Relaxed structures from a DFT study of interstitial Ni at the P core of the Lomer edge dislocation in GaP (F-43m)

They can include metastable forms and reference structures, such as a clean host or a free molecule. Learned potentials proposed many of the starting structures, and made any amorphous part.

The defect in the dipole's cell (Ga280NiP280), relaxed in r2SCAN:
561
Lattice="19.1433 -19.3605 -1.9294 19.1434 19.3605 1.9258 0 0 15.4207" pbc="T T T"
Ga 19.192 -17.292 0.002
P 21.202 -15.913 -0.001
P 17.402 -15.84 0.008
Ga 19.658 -11.769 0
Ga 23.492 -11.805 -0.002
Ga 15.908 -11.672 0.001
Ga 12.146 -11.511 -0.001
P 25.489 -10.458 -0.002
P 21.593 -10.387 -0.002
P 10.207 -10.259 -0.001
P 14.076 -10.264 -0.001
P 17.819 -10.339 -0.001
Ga 8.297 -6.418 -0.001
Ga 12.116 -6.418 -0.001
Ga 15.863 -6.315 -0.001
Ga 19.576 -6.227 -0.002
Ga 23.421 -6.219 -0.002
Ga 27.302 -6.152 -0.003
Ga 31.357 -6.172 -0.003
P 10.207 -5.161 -0.001
P 6.464 -5.026 -0.001
P 13.95 -5.026 -0.001
P 17.645 -4.842 -0.002
P 21.447 -4.829 -0.002
P 25.309 -4.765 -0.003
P 29.339 -4.779 -0.002
P 33.38 -4.794 -0.003
Ni 30.398 -2.816 -0.003
Ga 9 -1.19 -0.002
Ga 11.419 -1.19 0
Ga 5.341 -0.79 0
Ga 15.081 -0.789 -0.002
Ga 1.503 -0.709 0
Ga 18.93 -0.712 -0.002
Ga 22.807 -0.665 -0.002
Ga 35.936 -0.654 -0.004
Ga 26.755 -0.572 -0.003
Ga 32.137 -0.435 -0.003
P 31.668 -1.892 1.782
P 18.801 -18.643 1.925
Ga 17.598 -14.494 1.937
Ga 21.403 -14.55 1.928
P 23.41 -13.2 1.927
P 19.554 -13.131 1.931
P 15.838 -12.995 1.929
Ga 10.207 -8.969 1.927
Ga 14.064 -8.972 1.927
Ga 17.817 -9.001 1.928
Ga 21.59 -9.001 1.927
Ga 25.474 -9.033 1.93
P 8.274 -7.708 1.927
P 12.139 -7.707 1.927
P 15.942 -7.629 1.927
P 19.682 -7.593 1.927
P 23.52 -7.616 1.927
P 27.403 -7.572 1.931
Ga 10.208 -3.882 1.927
Ga 6.584 -3.718 1.927
Ga 13.833 -3.718 1.927
Ga 17.448 -3.485 1.926
Ga 21.25 -3.456 1.926
Ga 25.141 -3.377 1.933
Ga 33.543 -3.357 1.895
Ga 29.105 -3.286 1.919
P 8.455 -2.427 1.926
P 11.962 -2.428 1.927
P 4.93 -2.126 1.927
P 15.486 -2.126 1.926
P 19.262 -2.063 1.926
P 23.096 -2.028 1.927
P 35.61 -2.023 1.917
P 27.038 -1.921 1.939
Ga 7.867 1.834 1.928
Ga 12.553 1.834 1.927
Ga 3.901 2.017 1.929
Ga 16.523 2.015 1.926
Ga 20.381 2.062 1.926
Ga 24.167 2.122 1.925
Ga 34.578 2.161 1.948
Ga 27.71 2.561 1.915
Ga 31.009 2.58 1.923
P 10.21 2.989 1.927
P 6 3.335 1.927
P 14.422 3.333 1.926
P 18.369 3.442 1.926
P 22.187 3.493 1.926
P 25.764 3.76 1.922
P 32.955 3.775 1.928
P 29.351 4.117 1.926
Ga 8.269 7.417 1.927
Ga 12.149 7.417 1.927
Ga 16.069 7.554 1.926
Ga 19.904 7.587 1.926
Ga 23.653 7.686 1.925
Ga 27.414 7.848 1.925
P 10.208 8.883 1.927
P 14.071 8.901 1.926
P 17.969 8.97 1.926
P 21.742 9.02 1.925
P 25.483 9.095 1.925
Ga 23.694 13.046 1.925
Ga 16.131 13.137 1.926
Ga 19.979 13.134 1.926
P 18.108 14.529 1.926
P 21.912 14.518 1.926
Ga 31.332 -6.112 3.834
P 33.355 -4.755 3.834
P 29.331 -4.649 3.849
Ga 35.884 -0.664 3.848
Ga 31.905 -0.604 3.797
P 34.053 0.784 3.836
P 28.226 1.282 3.846
P 30.469 1.277 3.839
Ga 19.175 -17.3 3.854
P 17.367 -15.87 3.852
P 21.189 -15.919 3.854
Ga 19.657 -11.769 3.858
Ga 23.491 -11.806 3.855
Ga 15.905 -11.673 3.857
Ga 12.144 -11.512 3.856
P 25.488 -10.459 3.857
P 21.592 -10.387 3.856
P 10.207 -10.259 3.856
P 14.074 -10.264 3.855
P 17.817 -10.339 3.856
Ga 8.296 -6.417 3.855
Ga 12.116 -6.416 3.854
Ga 15.865 -6.313 3.854
Ga 19.581 -6.224 3.854
Ga 23.433 -6.213 3.855
Ga 27.362 -6.128 3.855
P 10.206 -5.161 3.854
P 6.462 -5.025 3.854
P 13.951 -5.025 3.854
P 17.648 -4.841 3.853
P 21.455 -4.829 3.853
P 25.333 -4.774 3.854
Ga 8.997 -1.189 3.855
Ga 11.417 -1.189 3.854
Ga 5.331 -0.79 3.855
Ga 15.082 -0.79 3.854
Ga 1.48 -0.712 3.855
Ga 18.932 -0.713 3.855
Ga 22.808 -0.666 3.858
Ga 26.744 -0.564 3.872
P 7.43 0.518 3.855
P 12.984 0.518 3.854
P 3.529 0.669 3.855
P 16.886 0.668 3.854
P 20.755 0.716 3.855
P 24.633 0.79 3.857
Ga 10.209 4.454 3.855
Ga 6.156 4.717 3.856
Ga 14.263 4.716 3.855
Ga 18.16 4.808 3.854
Ga 21.973 4.853 3.854
Ga 25.662 5.084 3.85
Ga 33.044 5.092 3.856
Ga 29.35 5.362 3.854
P 8.25 5.973 3.856
P 12.168 5.973 3.855
P 16.152 6.159 3.855
P 20.014 6.22 3.854
P 23.725 6.359 3.852
P 27.418 6.567 3.854
P 31.283 6.568 3.854
Ga 10.207 10.326 3.854
Ga 14.087 10.326 3.86
Ga 17.968 10.357 3.856
Ga 21.74 10.359 3.854
Ga 25.493 10.388 3.854
P 16.039 11.74 3.857
P 23.616 11.732 3.853
P 12.153 11.78 3.862
P 19.876 11.766 3.854
Ga 18.308 15.909 3.85
Ga 22.11 15.876 3.853
P 20.299 17.3 3.851
P 18.791 -18.647 5.781
Ga 21.398 -14.553 5.781
Ga 17.583 -14.512 5.781
P 23.406 -13.202 5.781
P 19.542 -13.141 5.781
P 15.833 -13.002 5.781
Ga 10.206 -8.967 5.782
Ga 14.064 -8.97 5.781
Ga 17.818 -8.998 5.782
Ga 21.593 -8.998 5.781
Ga 25.479 -9.024 5.781
Ga 29.352 -9.024 5.777
P 8.272 -7.707 5.782
P 12.138 -7.706 5.782
P 15.943 -7.627 5.782
P 19.684 -7.592 5.781
P 23.524 -7.614 5.782
P 27.411 -7.561 5.781
Ga 10.206 -3.881 5.782
Ga 6.578 -3.717 5.782
Ga 13.834 -3.717 5.782
Ga 17.457 -3.484 5.781
Ga 21.273 -3.453 5.781
Ga 25.208 -3.373 5.781
Ga 33.481 -3.371 5.772
Ga 29.345 -3.217 5.779
P 8.45 -2.428 5.782
P 11.961 -2.428 5.782
P 4.921 -2.128 5.782
P 15.49 -2.127 5.781
P 19.275 -2.064 5.781
P 23.131 -2.032 5.781
P 35.561 -2.03 5.775
P 27.137 -1.928 5.782
P 31.547 -1.931 5.761
Ga 7.861 1.833 5.783
Ga 12.552 1.834 5.782
Ga 3.89 2.014 5.783
Ga 16.523 2.015 5.782
Ga 20.38 2.061 5.783
Ga 24.163 2.123 5.785
Ga 34.529 2.109 5.772
Ga 27.7 2.565 5.776
Ga 31.003 2.555 5.774
P 10.208 2.988 5.783
P 5.993 3.333 5.783
P 14.421 3.333 5.782
P 18.368 3.442 5.782
P 22.185 3.494 5.782
P 25.758 3.764 5.779
P 32.943 3.76 5.777
P 29.354 4.107 5.776
Ga 8.269 7.418 5.784
Ga 12.147 7.418 5.783
Ga 16.068 7.554 5.784
Ga 19.904 7.587 5.782
Ga 23.653 7.685 5.78
Ga 27.413 7.847 5.782
P 10.207 8.886 5.783
P 14.07 8.901 5.787
P 17.968 8.97 5.784
P 21.742 9.019 5.781
P 25.483 9.095 5.782
Ga 23.69 13.048 5.781
Ga 19.971 13.137 5.781
Ga 16.112 13.157 5.777
P 18.098 14.535 5.778
P 21.906 14.519 5.78
Ga 19.174 -17.3 7.708
P 17.367 -15.87 7.709
P 21.188 -15.919 7.707
Ga 19.657 -11.769 7.704
Ga 23.493 -11.804 7.707
Ga 15.905 -11.673 7.706
Ga 12.144 -11.512 7.707
P 25.491 -10.455 7.707
P 21.592 -10.388 7.706
P 10.206 -10.259 7.708
P 14.074 -10.265 7.707
P 17.817 -10.339 7.707
Ga 8.295 -6.416 7.71
Ga 12.116 -6.416 7.709
Ga 15.866 -6.312 7.709
Ga 19.585 -6.223 7.708
Ga 23.441 -6.209 7.708
Ga 27.373 -6.121 7.708
Ga 31.324 -6.117 7.707
P 10.205 -5.16 7.709
P 6.46 -5.025 7.71
P 13.951 -5.025 7.709
P 17.651 -4.841 7.708
P 21.46 -4.828 7.708
P 25.345 -4.771 7.708
P 33.348 -4.764 7.707
P 29.345 -4.651 7.708
Ga 8.995 -1.19 7.71
Ga 11.416 -1.189 7.709
Ga 5.326 -0.791 7.71
Ga 15.083 -0.79 7.709
Ga 1.472 -0.714 7.71
Ga 18.936 -0.714 7.709
Ga 22.819 -0.669 7.708
Ga 35.873 -0.672 7.707
Ga 26.77 -0.575 7.708
Ga 31.921 -0.584 7.707
P 7.427 0.516 7.71
P 12.985 0.517 7.709
P 3.523 0.667 7.71
P 16.888 0.667 7.708
P 20.761 0.713 7.708
P 24.646 0.785 7.708
P 34.046 0.782 7.707
P 28.228 1.287 7.707
P 30.469 1.283 7.707
Ga 10.208 4.454 7.71
Ga 6.153 4.716 7.71
Ga 14.261 4.717 7.71
Ga 18.159 4.809 7.71
Ga 21.971 4.855 7.709
Ga 25.66 5.086 7.708
Ga 33.041 5.08 7.707
Ga 29.354 5.351 7.708
P 8.249 5.973 7.711
P 12.166 5.974 7.711
P 16.15 6.16 7.712
P 20.013 6.221 7.71
P 23.723 6.36 7.708
P 27.422 6.561 7.708
P 31.283 6.562 7.707
Ga 14.074 10.345 7.707
Ga 17.961 10.365 7.708
Ga 21.737 10.361 7.708
Ga 25.49 10.39 7.708
P 23.612 11.733 7.708
P 12.139 11.814 7.702
P 16.03 11.754 7.707
P 19.871 11.768 7.709
Ga 18.277 15.91 7.707
Ga 22.096 15.877 7.708
P 20.278 17.297 7.707
P 18.801 -18.643 9.637
Ga 21.403 -14.55 9.632
Ga 17.598 -14.495 9.624
P 23.41 -13.2 9.633
P 19.553 -13.132 9.63
P 15.838 -12.996 9.633
Ga 10.207 -8.969 9.636
Ga 14.065 -8.972 9.635
Ga 17.819 -9 9.634
Ga 21.592 -9 9.633
Ga 25.479 -9.025 9.634
Ga 29.352 -9.025 9.637
P 8.273 -7.708 9.637
P 12.139 -7.707 9.636
P 15.943 -7.628 9.635
P 19.684 -7.593 9.635
P 23.523 -7.615 9.633
P 27.411 -7.562 9.634
Ga 10.206 -3.881 9.637
Ga 6.577 -3.717 9.637
Ga 13.834 -3.717 9.637
Ga 17.457 -3.484 9.636
Ga 21.273 -3.454 9.635
Ga 25.208 -3.373 9.634
Ga 33.481 -3.372 9.643
Ga 29.345 -3.217 9.636
P 8.45 -2.428 9.637
P 11.961 -2.428 9.637
P 4.92 -2.128 9.638
P 15.49 -2.128 9.636
P 19.275 -2.064 9.636
P 23.131 -2.033 9.635
P 35.561 -2.03 9.639
P 27.137 -1.928 9.633
Ga 7.861 1.833 9.637
Ga 12.552 1.833 9.636
Ga 3.89 2.014 9.637
Ga 16.523 2.014 9.636
Ga 20.38 2.061 9.634
Ga 24.163 2.122 9.632
Ga 34.529 2.109 9.641
Ga 27.7 2.565 9.639
Ga 31.003 2.555 9.641
P 10.208 2.987 9.636
P 5.993 3.332 9.637
P 14.421 3.332 9.636
P 18.368 3.441 9.636
P 22.185 3.493 9.635
P 25.758 3.764 9.636
P 32.943 3.76 9.637
P 29.354 4.106 9.638
Ga 8.271 7.422 9.636
Ga 12.147 7.423 9.637
Ga 16.063 7.561 9.637
Ga 19.901 7.59 9.636
Ga 23.652 7.685 9.636
Ga 27.413 7.847 9.633
P 10.209 8.893 9.637
P 14.064 8.914 9.637
P 17.965 8.975 9.637
P 21.74 9.02 9.636
P 25.482 9.095 9.635
Ga 23.687 13.049 9.636
Ga 19.967 13.139 9.636
Ga 16.11 13.157 9.637
P 18.092 14.536 9.636
P 21.903 14.52 9.636
P 31.547 -1.931 9.654
Ga 26.744 -0.565 11.544
Ga 19.192 -17.292 11.559
P 21.202 -15.914 11.562
P 17.402 -15.84 11.553
Ga 19.658 -11.769 11.561
Ga 23.492 -11.806 11.561
Ga 15.908 -11.672 11.562
Ga 12.146 -11.512 11.564
P 25.489 -10.459 11.559
P 21.593 -10.388 11.561
P 10.207 -10.259 11.564
P 14.076 -10.264 11.563
P 17.819 -10.339 11.562
Ga 8.296 -6.417 11.564
Ga 12.117 -6.417 11.564
Ga 15.865 -6.314 11.563
Ga 19.581 -6.225 11.562
Ga 23.433 -6.214 11.56
Ga 27.361 -6.128 11.56
Ga 31.332 -6.112 11.581
P 10.206 -5.161 11.564
P 6.462 -5.026 11.564
P 13.951 -5.026 11.564
P 17.648 -4.842 11.563
P 21.454 -4.829 11.563
P 25.332 -4.774 11.561
P 33.355 -4.755 11.581
P 29.331 -4.649 11.566
Ga 8.997 -1.19 11.564
Ga 11.417 -1.189 11.564
Ga 5.331 -0.79 11.565
Ga 15.082 -0.79 11.563
Ga 1.48 -0.712 11.565
Ga 18.932 -0.713 11.562
Ga 22.808 -0.667 11.558
Ga 35.884 -0.664 11.566
Ga 31.905 -0.605 11.618
P 7.43 0.518 11.565
P 12.984 0.517 11.564
P 3.529 0.669 11.566
P 16.886 0.668 11.563
P 20.755 0.715 11.562
P 24.633 0.79 11.559
P 34.053 0.784 11.577
P 28.226 1.282 11.569
P 30.469 1.277 11.576
Ga 10.209 4.455 11.563
Ga 6.156 4.717 11.563
Ga 14.262 4.717 11.563
Ga 18.159 4.809 11.562
Ga 21.973 4.853 11.563
Ga 25.662 5.084 11.565
Ga 33.044 5.092 11.559
Ga 29.35 5.362 11.561
P 8.251 5.974 11.563
P 12.167 5.974 11.563
P 16.151 6.16 11.561
P 20.014 6.22 11.562
P 23.725 6.359 11.564
P 27.418 6.566 11.561
P 31.283 6.568 11.561
Ga 14.074 10.345 11.567
Ga 17.961 10.365 11.565
Ga 21.737 10.361 11.563
Ga 25.491 10.388 11.562
P 23.613 11.732 11.562
P 12.139 11.813 11.572
P 16.03 11.754 11.566
P 19.871 11.769 11.563
Ga 18.276 15.91 11.566
Ga 22.096 15.877 11.564
P 20.278 17.297 11.565
P 18.834 -18.633 13.491
Ga 17.599 -14.493 13.491
Ga 21.406 -14.549 13.491
P 23.412 -13.199 13.49
P 19.555 -13.131 13.491
P 15.841 -12.994 13.491
Ga 10.207 -8.969 13.492
Ga 14.065 -8.972 13.491
Ga 17.818 -9.001 13.491
Ga 21.591 -9.001 13.49
Ga 25.474 -9.033 13.486
P 8.274 -7.707 13.492
P 12.14 -7.707 13.492
P 15.942 -7.629 13.491
P 19.682 -7.594 13.49
P 23.52 -7.617 13.489
P 27.403 -7.572 13.485
Ga 10.207 -3.882 13.492
Ga 6.583 -3.719 13.492
Ga 13.832 -3.718 13.492
Ga 17.448 -3.485 13.491
Ga 21.25 -3.456 13.49
Ga 25.141 -3.377 13.482
Ga 33.543 -3.358 13.52
Ga 29.105 -3.285 13.496
P 8.454 -2.428 13.492
P 11.961 -2.428 13.492
P 4.93 -2.127 13.493
P 15.486 -2.127 13.491
P 19.262 -2.063 13.491
P 23.096 -2.028 13.489
P 35.61 -2.023 13.497
P 27.038 -1.922 13.476
Ga 7.867 1.834 13.491
Ga 12.553 1.834 13.491
Ga 3.901 2.017 13.491
Ga 16.523 2.015 13.491
Ga 20.381 2.062 13.49
Ga 24.167 2.122 13.491
Ga 34.578 2.161 13.465
Ga 27.71 2.561 13.5
Ga 31.009 2.58 13.492
P 10.21 2.989 13.491
P 6 3.335 13.491
P 14.422 3.333 13.491
P 18.368 3.442 13.491
P 22.187 3.493 13.491
P 25.764 3.76 13.494
P 32.954 3.774 13.486
P 29.351 4.117 13.489
Ga 8.27 7.418 13.491
Ga 12.148 7.418 13.491
Ga 16.069 7.553 13.489
Ga 19.904 7.587 13.49
Ga 23.653 7.686 13.49
Ga 27.413 7.848 13.49
P 10.207 8.886 13.491
P 14.071 8.901 13.486
P 17.969 8.969 13.489
P 21.741 9.02 13.49
P 25.483 9.095 13.49
Ga 23.69 13.047 13.49
Ga 19.971 13.137 13.491
Ga 16.112 13.157 13.496
P 18.098 14.535 13.494
P 21.906 14.519 13.491
P 31.667 -1.893 13.633
P 7.437 0.519 15.42
P 12.985 0.518 15.419
P 3.544 0.672 15.421
P 16.885 0.669 15.419
P 20.754 0.716 15.418
P 24.639 0.786 15.419
P 34.184 0.881 15.417
P 28.258 1.265 15.418
P 30.509 1.302 15.418
Ga 10.21 4.454 15.419
Ga 6.157 4.717 15.42
Ga 14.263 4.716 15.419
Ga 18.16 4.808 15.419
Ga 21.973 4.853 15.418
Ga 25.661 5.087 15.418
Ga 33.049 5.092 15.417
Ga 29.353 5.362 15.418
P 8.251 5.974 15.419
P 12.168 5.973 15.419
P 16.152 6.159 15.418
P 20.015 6.22 15.418
P 23.724 6.361 15.418
P 27.42 6.567 15.418
P 31.286 6.567 15.417
Ga 10.207 10.326 15.42
Ga 14.087 10.326 15.414
Ga 17.968 10.357 15.417
Ga 21.74 10.36 15.418
Ga 25.493 10.388 15.418
P 16.039 11.74 15.416
P 23.615 11.732 15.418
P 12.153 11.779 15.412
P 19.875 11.766 15.418
Ga 18.307 15.909 15.422
Ga 22.11 15.875 15.419
P 20.299 17.3 15.421
